First-principles data

We ran HSE06 on Y on Ge's site next to Y on Ge's site in alpha-quartz GeO2 (P3121) (in its lowest form at each charge) (remark: depends on the cell's size; not checked against measurements) and found that its lowest principal value of the elastic dipole (positive if it expands the crystal) (charge 0) is 0.4 eV, its middle principal value of the elastic dipole (positive if it expands the crystal) (charge 0) is 6.2 eV and its highest principal value of the elastic dipole (positive if it expands the crystal) (charge 0) is 10.1 eV.

We ran HSE06 on an O vacancy with added S near the interface of amorphous Al2O3 on amorphous InGaZnO4 (2.4 Å into the amorphous InGaZnO4 from interface 1) (remark: one site in one model; the passivant doesn't stay bonded at the defect) and found that its net spin moment (charge state +6) is 0.00 μB, its length of the S atom's shortest bond, to O (charge state +6) is 1.508 Å and its intrinsic atomic orbital (IAO) charge of the S atom (charge state +6) is 1.69 e.

When the reaction Al(CH3)2Cl* → Al(CH3)2* + Cl* on Al-terminated Ni2Al3(10-11) is calculated with r²SCAN+rVV10//rev-vdW-DF2 (remark: the same calculation in rev-vdW-DF2 missed its lab check), the activation barrier from the adsorbed reactant is 0.26 eV and the energy of the transition state relative to the gas-phase reactant is -1.58 eV.

We ran r²SCAN-D4//ωB97X-D3(BJ) on the gas-phase ligand-exchange reaction SiH2I2 + SiF4 → SiHFI2 + SiHF3 (remark: not checked against measurements) and found that its activation enthalpy at 298 K (from separated reactants, singlet path) is 162.1 kJ/mol.

We ran HSE06 on r²SCAN geometries on an O atom (bonded to 2 Ga and 1 Zn; 2.55 Å from the defect) at an O vacancy with one H 2.5 Å away (charge -1; as H on metal; the missing O was bonded to 1 Ga and 3 Zn; the metals nearest to the vacant site are Ga at 1.6 Å, Zn at 1.6 Å, Zn at 1.7 Å, Zn at 2.5 Å and Ga at 3.2 Å) in gallium zinc oxide (amorphous, 1 Ga per 5 Zn) (remark: such values missed their lab check; a learned potential made the glass; metals trap two of the electrons, and in HSE06 such forms are almost never as stable as charge +1) and found that its quadrupole coupling C_Q of ¹⁷O is 5.56 MHz.

When C on P's site next to a vacancy of P in zinc-blende InP (F-43m) (charge +1, spin 1/2, about Cs symmetry, nucleus: In with 4 P at 2.55 to 2.60 Å, 8.4 Å from the atom with the most spin, mean of 2 alike) is calculated with HSE06 (remark: this charge is never the stable one), the net spin on the atom (in its Voronoi cell) is 0.004 electrons, the net s spin on the atom (in its PAW sphere) is 0.001 electrons, the net p spin on the atom (in its PAW sphere) is 0.002 electrons and the net d spin on the atom (in its PAW sphere) is 0.001 electrons.

We ran ωB97X-D3(BJ) on gaseous NbCl5(NHMe2)⁻ (doublet, anion of: pentachloro(dimethylamine)niobium) and found that its highest Hirshfeld spin population on one Cl atom is 0.06 and its Hirshfeld spin population on the dimethylamine ligand is 0.02.

We ran HSE06 on r²SCAN+rVV10 geometries on a free-standing (011) slab of polar orthorhombic (Pca21) ZrO2 with 4 cation layers (polar axis c, with 3 H2O taken up on each face and 1 × (H⁺ taken off on the positive face and H⁺ added on the negative face) per 38 Å² cell) (remark: not checked against measurements) and found that its surface energy (mean of both faces, relative to the crystal and free H2O at 0 K) is -0.09 J/m2 and its energy relative to the bulk monoclinic (P21/c) phase and free H2O at 0 K is 7.2 meV per cation.

We ran harmonic transition-state theory on RPBE//rev-vdW-DF2 on the reaction Co(iPr-amd)2* → Co(iPr-amd)* + iPr-amd* on Si-terminated CoSi2(111) (iPr-amd: N,N'-diisopropylacetamidinate) (remark: may be bound too weakly, as this method favours another spin) and found that its log10 of the backward rate constant in s⁻¹ (300 °C, per site at unit coverages) is -15.7 and its log10 of the reaction probability per collision from the gas (300 °C) is -20.3.

When a Ga atom (neighbours O at 1.82, 1.95 and 1.98 Å; H at 1.56 Å; nearest metal Zn at 3.08 Å; 1.56 Å from the defect) at an O vacancy holding one H (charge -1; as H on metal; the missing O was bonded to 3 Ga; nearest metals Ga at 1.7 Å, Ga at 2.0 Å, Ga at 2.2 Å, Ga at 3.0 Å and Zn at 3.3 Å) in amorphous InGaZnO4 generated with a cooling rate of 3 K/ps is calculated with HSE06 on r²SCAN geometries (remark: such values missed their lab check; a learned potential made the glass; metals trap two of the electrons, and in HSE06 such forms are almost never as stable as charge +1), the quadrupole coupling C_Q of ⁷¹Ga is 27.8 MHz and the field-gradient asymmetry η is 0.86.

We ran r²SCAN+rVV10 on the reaction Si-Si + NH3 → Si-NH2 + H-Si of one molecule with one Si-Si bond in silicon-rich hydrogenated amorphous silicon nitride (SiN:H) with 13% H (modelled as Si52N56H16) (mean over 3 typical bonds) (remark: this method missed its lab check on reaction energies; the glass is a bond-switching model; many such bonds gave no path) and found that its reaction energy (from the free gas and the empty glass, negative if favourable) is 0.74 eV.

We ran r²SCAN on HSE06 geometries on Ga on Si's site next to vanadium (V, which isn't a vacancy) on Si's site in 4H-SiC (P63mc) (4H polytype, charge -1, spin 1/2, on the hexagonal site of Si and the quasi-cubic site of Si, about Cs symmetry) and found that its net spin on all the C atoms is -0.06 electrons, its net spin on all the Ga atoms is 0.00 electrons, its net spin on all the Si atoms is 0.08 electrons and its net spin on all the V atoms is 0.98 electrons.

When the elementary step N2H4* → NH2NH* + H* on Cl-covered Mo(321) with 7.2 preadsorbed Cl atoms per nm² (1.11 nm² cell) is calculated with harmonic transition-state theory on rev-vdW-DF2 (remark: this method missed its lab check on clean surfaces' barriers), the log10 of the forward rate constant in s⁻¹ (200 °C) is 7.8, the log10 of the forward rate constant in s⁻¹ (300 °C) is 8.7, the log10 of the forward rate constant in s⁻¹ (400 °C) is 9.3 and the log10 of the backward rate constant in s⁻¹ (300 °C, per site at unit coverages) is 3.1.

We ran transition-state theory on r²SCAN+rVV10 on an isolated Nb adatom on Ir(111) (remark: this method missed its lab check on barriers) and found that its rate per path of hopping in the easiest direction (25 °C) is 8800 s⁻¹, its rate per path of hopping in the easiest direction (100 °C) is 460000 s⁻¹, its rate per path of hopping in the easiest direction (250 °C) is 4.2e+07 s⁻¹ and its rate per path of hopping in the easiest direction (400 °C) is 5.1e+08 s⁻¹.

We ran r²SCAN+rVV10 on the reaction Hf* + THF(g) → Hf(THF)* at a top Hf atom (originally bonded to 6 F; already out on the surface, 6.3 Å from its lattice site) on fluorinated (-111)-oriented slab of monoclinic HfO2 with 18.3 × 10¹⁴ fluorine atoms per cm² (in a rebuilt form of the surface, 1.31 nm² cell) (remark: not checked against measurements; a state may be metastable; the surface has many rebuilt forms, and lower ones may exist; the surface is metastable, as it has a lower form) and found that its reaction energy of the ligand's uptake is -1.75 eV.

When the aqueous reaction HOCl + GeH2(OH)(SiH3) → HCl + GeH2(OH)(OSiH3) (undissociated molecules at 1 mol/L in pure water, no explicit solvent) is calculated with ωB97M-V/C-PCM//B3LYP-D4 (remark: checked against only a few measurements), the Gibbs energy of reaction at 25 °C is -367.1 kJ/mol.

We ran r²SCAN on a Ga atom (bonded to 4 O; 2.06 Å from the defect) at an O vacancy (charge +2; the missing O was bonded to 3 Ga; nearest metals Ga at 1.9 Å, Ga at 1.9 Å, Ga at 2.1 Å, Ga at 3.2 Å and Zn at 3.5 Å) in gallium zinc oxide (amorphous, 2 Ga per 1 Zn) (remark: such values missed their lab check; a learned potential made the glass; includes a lasting rearrangement of the glass; the sign means little, as η is near 1) and found that its quadrupole coupling C_Q of ⁷¹Ga is -18.6 MHz and its field-gradient asymmetry η is 0.98.

We ran r²SCAN+rVV10 on the ligand transfer F* + Zn(C2H5)2 → C2H5* + ZnF(C2H5), which hands C2H5 to a top Al atom (originally bonded to 4 F and 2 O) on non-crystalline AlOF (1.39 nm² cell) (remark: this method missed its lab check on barriers; a more strongly bound state lies off this path; one site of one small amorphous model; the ligand ends on another atom; the starting site has a lower form) and found that its overall barrier (largest rise from any state to a later one, desorption included) is 2.00 eV.

We ran PBEsol on the band of the bend of OH bonded to Ga (mixed with the rock of CH3 bonded to Si; the lower in wavenumber of 2 such; 2 modes per cell) at the reacting site after the step O-H* + SiMe3(NMe2) → O-SiMe3* + HNMe2 on GaAs(110) passivated with one OH group on every outermost Ga and one H atom on every outermost As (1.4 nm² cell) (remark: not checked against measurements; the product may have lower forms; rough, from few k-points) and found that its infrared intensity (per cell, summed over both in-plane directions) is 270 km/mol.

We ran PBEsol on diffusion of the interstitial C along the coincidence interface of NiAl(110) with O-terminated α-quartz SiO2(0001) (matched at 15:8 surface cells, rotated by 30°, SiO2 strained by 2.9% and 0.8%) (remark: the same calculation in r2SCAN missed its lab check; an idealized interface; some host atoms leave their sites in the lowest form) and found that its segregation energy from the same defect in bulk NiAl (negative if bound) is -2.10 eV.

We ran r²SCAN on an In atom (bonded to 6 O; 2.58 Å from the defect) at an O vacancy (charge +2; the missing O was bonded to 3 In and 1 Ga; nearest metals Ga at 1.8 Å, In at 2.1 Å, In at 2.1 Å, In at 2.6 Å and Ga at 3.8 Å) in amorphous In-Ga oxide (In:Ga = 2:1) (remark: such values missed their lab check, which had only other elements; a learned potential made the glass; includes a lasting rearrangement of the glass) and found that its quadrupole coupling C_Q of ¹¹⁵In is -73 MHz and its field-gradient asymmetry η is 0.50.

We ran PBEsol on r²SCAN geometries on Ta_Al in Mo3Al (No. 223) (rich limits set by the pure elements or spontaneous vacancies, ignoring other compounds) (remark: not checked against measurements) and found that its solution energy (Mo-rich, Ta from bulk Ta) is 0.43 eV and its solution energy (Al-rich, Ta from bulk Ta) is 1.38 eV.

We ran PBE0-D3(BJ)//ωB97X-D3(BJ) on the product complex of the gas-phase ligand exchange Ti(N(CH3)2)2Cl2 + Al(CH3)3 → Ti(N(CH3)2)(CH3)Cl2 + Al(N(CH3)2)(CH3)2 (singlet) (remark: not checked against measurements) and found that its enthalpy at 298 K relative to the separated reactants is -98.5 kJ/mol.

We ran PBEsol on the band of the O-H stretch of hydrogen-bonded OH bonded to three In (one mode per cell) at the reacting site after the step O-H* + HfCl4 → O-HfCl3* + HCl on hydroxylated bixbyite-type In2O3(111) (3.4 bridging OH nm⁻²) (1.8 nm² cell) (remark: not checked against measurements; the product may have lower forms) and found that its infrared intensity (per cell, field normal to the surface) is 220 km/mol.

We ran optB88-vdW//rev-vdW-DF2 on the reaction CH2C(O)CHC(CH)O* → CH2CCHC(CH)O* + O* on Al/Ru-terminated RuAl(110) (remark: not checked against measurements) and found that its reaction energy (each species adsorbed separately) is -0.42 eV.

We ran LDA on (Sr, Hf) co-substituted perovskite CaTiO3 (4 Sr on Ca sites and 4 Hf on Ti sites per 8 formula units) (one quasi-random cell, stress-free) (remark: not checked against measurements; the perovskite cell's tilts and polarity may come from its cation order) and found that its energy relative to 0.5 perovskite CaTiO3 + 0.5 perovskite SrHfO3 is 126.7 meV per formula unit.

We ran r²SCAN on P-for-Ti substitution in amorphous Ti42C17N41 (mean over sites) (remark: not checked against measurements; a learned potential made the glass; only 1 site gave a value; sites were chosen for an easy hop of the host's atom) and found that its activation energy of the vacancy hop relative to Ti's own (barrier difference less binding) is 0.16 eV.

We ran r²SCAN+rVV10//rev-vdW-DF2 on hydrogen loss from adsorbed CH3 (CH3* → CH2* + H*) on the Mo/Si-terminated (110) slab of tetragonal MoSi2 (remark: not checked against measurements) and found that its reaction energy (each species adsorbed separately) is -0.09 eV.

We ran HSE06 ΔSCF on r²SCAN+rVV10 geometries on an N atom (in C16H41N4Ta; bonded to 2 C and Ta) of reacted Ta(NtBu)(NEt2)3 (turned into C16H41N4Ta (with H2 from the slab, on O)) on amorphous Al2O3 with 7.2 OH per nm² (coverage 0.45 per nm²) (remark: its lab check passed, but had no case like this; one small patch, and a learned potential made the glass; the surface is metastable, as it has a lower form; other products may be lower) and found that its core-level N 1s binding energy (from the vacuum level of the adsorbate-free surface, calibrated to one measured line) is 403.62 eV.

We ran HSE06 on r²SCAN+rVV10 geometries on wurtzite ZnO with Ca on 41.7% of the cation sites (stress-free, one quasi-random Zn28Ca20O48 cell, lowest unconstrained path found for polarization reversal in 48 formula units) (remark: not checked against measurements) and found that its switching barrier is 24.5 meV per formula unit.

We ran r²SCAN+rVV10 on the band of the Si-O stretch of O bonded to Hf and Si (mixed with the Hf-O stretch of O bonded to Hf and Si; one mode per cell) at the reacting site before the step O-HfBr3* + H2O → O-HfBr2(OH)* + HBr (earlier: HfBr4 binds at O-H and loses Br as HBr) on OH-terminated α-cristobalite SiO2(101) with 4.9 single Si-OH groups per nm² (1.6 nm² cell) (remark: not checked against measurements) and found that its infrared intensity (per cell, field normal to the surface) is 390 km/mol.

When Ni(iPr-amd)2* → Ni(CH3CH(CH3)NC(CH3)NC(CH3)CH3)(iPr-amd)* + H* on Al/Ni-terminated NiAl(110) with 3.0 C2H5 per nm² preadsorbed (1.64 nm² cell, iPr-amd: N,N'-diisopropylacetamidinate) is calculated with rev-vdW-DF2 (remark: this method missed its lab check on clean surfaces' barriers), the activation barrier from the adsorbed reactant is 1.15 eV and the energy of the transition state relative to the gas-phase reactant is -0.21 eV.